First-principles data

crystal, symmetry, case, functional, work function [eV]
Lu₂Pt(010) surface, "Pnma, orthorhombic", 9.2 Å film, N12, 2.94
NbAu₂Ag(110) surface, "P4/mmm, tetragonal", 6.1 Å film, rMS-RPBEl, 4.40
Y₈IrZn₂(100) surface, "C2/m, monoclinic", 8.4 Å film, HSE12s, 3.19
ZnInF₆(112̄0) surface, "R3̄, rhombohedral", 7.9 Å film, mTASK, 10.22